Computed values

Formula  Space group  System  measured  Functional  Remark  VBM depth below vacuum [eV]
(010)-oriented ordered SrHf<sub>0.5</sub>Zr<sub>0.5</sub>N<sub>2</sub> surface  C2/m, no. 12  8.3 Å thick film  -  LDA  -  2.27
(010)-oriented GeN<sub>4</sub>Si<sub>2</sub> surface  P2<sub>1</sub>/m, no. 11  4.4 Å thick film  -  PBE0@PBE  -  7.15
(11-20)-oriented hexagonal TeZn surface  P6<sub>3</sub>mc, no. 186  6.4 Å thick film  TeZn (cubic): ionisation energy 5.76 eV (298 K, photoelectric threshold)  HSE06@PBE  -  5.94
SiGe  Cm  (010) surface, 7.9 Å film, hydrogen-capped  -  PBE  -  4.59
SnTiO4  I41md  (110) surface, 4.7 Å film  -  PBE  -  8.00
(110)-oriented chalcopyrite In<sub>0.5</sub>Ga<sub>0.5</sub>P surface  I-42d, no. 122  6.0 Å thick film  -  vdW-DF2  -  5.49
(10-10)-oriented 4H-CSi surface  -  10.7 Å thick hydrogen-passivated film  -  PBEsol  -  4.98
(101)-oriented tetragonal Cu<sub>2</sub>HgI<sub>4</sub> surface  -  5.6 Å thick film  -  LDA  -  5.54
(11-20)-oriented ordered InP<sub>0.2</sub>As<sub>0.2</sub>Sb<sub>0.6</sub> surface  R3m, no. 160  6.7 Å thick film  -  PBEsol  -  4.79
(11-20)-oriented ordered Sn<sub>0.25</sub>Si<sub>0.75</sub> surface  P3m1, no. 156  6.1 Å thick hydrogen-passivated film  -  PBE  -  5.13
(100)-oriented ordered Si<sub>0.5</sub>Ge<sub>0.5</sub>O<sub>2</sub> surface  P2<sub>1</sub>, no. 4  4.4 Å thick film  -  LDA  -  8.54
As<sub>2</sub>Se<sub>3</sub>  P2<sub>1</sub>/c, no. 14  2D sheet, 2 ML  -  PBE+D3(BJ)  -  5.07
(001)-oriented orthorhombic LaO<sub>3</sub>Sc surface  Pnma, no. 62  5.7 Å thick film  -  PBE  -  5.31
(11-20)-oriented CdMgO<sub>3</sub>Zn surface  P3m1, no. 156  9.4 Å thick film  -  PBE  -  5.09
α-quartz SiO2  P3121  (10-10) surface, 10.0 Å film  SiO2 (amorphous): ionisation energy 9.4 eV  HSE06  -  9.05
ordered MoSe<sub>1.4</sub>Te<sub>0.6</sub>  Cm, no. 8  2D sheet, 1L  -  rev-vdW-DF2  doubtful  5.53
AlBN<sub>2</sub>  -  2D sheet  -  LDA  -  5.49
(11-20)-oriented ordered ZnSe<sub>0.5</sub>Te<sub>0.5</sub> surface  R3m, no. 160  8.3 Å thick film  -  LDA  -  5.66
(010)-oriented ordered Sn<sub>0.5</sub>Ge<sub>0.5</sub>S surface  Cm, no. 8  5.9 Å thick film  -  revPBE  -  4.18
(001)-oriented AlGaInN<sub>3</sub> surface  P2<sub>1</sub>, no. 4  9.8 Å thick film  -  PBE0@PBE  -  7.30
(110)-oriented Pb<sub>3</sub>SeTe<sub>2</sub> surface  I4/mmm, no. 139  6.3 Å thick film  -  AM05  -  4.39
HgZn2S2Se  Imm2  (100) surface, 5.9 Å film  -  PBE+D4  -  5.71
CdPSe<sub>3</sub>  R-3, no. 148  2D sheet, 1L  -  rev-vdW-DF2  -  5.78
SnPtSe4  C2/m  sheet, 3 layers  -  PBE+D3(BJ)  -  5.29
(10-10)-oriented AgF<sub>2</sub>H surface  R-3m, no. 166  6.7 Å thick film  -  r²SCAN  -  6.48
SnMoO5  P21/m  sheet, 1 layer  -  HSE06@PBE  -  9.51
(11-20)-oriented wurtzite AlSb surface  P6<sub>3</sub>mc, no. 186  8.8 Å thick film  AlSb (phase not stated): ionisation energy 5.22 eV (photothreshold)  HSE06@PBE  -  5.35
ScYAlN3  P3m1  (11-20) surface, 9.5 Å film  -  r²SCAN  -  3.19
BiSSbTe<sub>2</sub>  R3m, no. 160  2D sheet, 2 ML  -  PBE+D3(BJ)  doubtful  4.83
(0001)-oriented β-N<sub>4</sub>Si<sub>3</sub> surface  -  7.3 Å thick film  -  PBE  -  5.76
HfSSe  P3m1, no. 156  2D sheet, 1L  -  LDA  -  5.88
MoWS2Se2  -  sheet  -  HSE06@PBE  doubtful  6.03